Computed values

Compound; Symmetry; Case; Functional; Remark; Result
trigonal Cu2YCaGe2; P-3m1, No. 164; (11-20) facet, 4.2 Å slab; DFT-PBEsol; -; work function φ 3.38 eV
hexagonal Al3Cu2Ba; P6/mmm, No. 191; neutral copper antisite on the aluminum site, 36 atoms/cell; DFT (r2SCAN); -; electronic DOS in a window of about ±0.4 eV centered on the Fermi energy 0.383 states/eV per atom
Y3Au2Ag3; P-62m; -; hybrid DFT (HSE06); -; electronic DOS in a window of about ±0.2 eV centered on the Fermi energy 0.446 states/eV per atom
trigonal Na3Ba3PBi2; P31m, No. 157; neutral bismuth-site vacancy, relative to the pure elements, supercell of 27 atoms; SevenNet-0 (machine-learned potential); -; formation enthalpy 1.76 eV
orthorhombic Mo3W2Ta3; Immm, No. 71; (010) facet, 6.7 Å slab; DFT (r2SCAN); -; electronic DOS in a window of about ±0.2 eV centered on the Fermi energy 0.863 states/eV per atom
tetragonal CuRh; I4_1/amd, No. 141; neutral copper antisite on the rhodium site, supercell size: 32 atoms, chemical potential limit: Cu-rich; BEEF-vdW; doubtful: it includes the strain energy of another functional's geometry; formation enthalpy 0.00 eV
In4AuNi2; -; film with its surfaces parallel to the (10-11) planes, thickness ≈ 7 Å, indices referred to the ordered cell, Sn substituted for the outermost In; DFT (r2SCAN); doubtful; electronic DOS in a window of about ±0.2 eV centered on the Fermi energy 0.528 states/eV per atom
Ti4IrCo; P4/mmm; -; DFT (r2SCAN); -; "electronic DOS in a window of about ±0.4 eV centered on the Fermi energy 0.692 states/eV per atom; spin polarization around the Fermi energy 4.21 %; highest spin magnetic moment among all atomic sites 1.232 Bohr magnetons"
Pt2Cu; P3m1; Pd substituting for Pt (site 1 of 4), 1 in 24; SOGGA11; doubtful: it includes the strain energy of another functional's geometry; ΔE_sub 0.05 eV
orthorhombic ordered Hg0.4Zn0.6S; Imm2, No. 44; (100) facet, 7.8 Å slab; DFT (LDA); -; ionization potential 5.97 eV
SrBi2S4; R-3m; -; DD-RSH-CAM; -; "computed largest gap near E_F 1.907 eV; computed electronic gap between occupied and empty levels 1.907 eV"
β-MoSi2; P6_222, No. 180; carbon at the silicon position, 1 of 18 replaced; DFT (r2SCAN); -; ΔE_sub 3.80 eV
tetragonal Fe2ErSi2; I4/mmm, No. 139; -; DFT-PBEsol; -; average volume per atom 14.3 Å³/atom
rhombohedral Sc2SiTe; R-3m, No. 166; -; r²SCAN+SOC; -; electronic DOS in a window of about ±0.4 eV centered on the Fermi energy 0.188 states/eV per atom
hexagonal GaPdSc; P-6m2, No. 187; (11-20) facet, 13.1 Å slab; HSEsol; -; computed band gap 0.00 eV
GaAl3As3Sb; Amm2; Sn substituting for Al (next to 2 As and 2 Sb), 1 in 12; BEEF-vdW; doubtful: it includes the strain energy of another functional's geometry; ΔE_sub 1.37 eV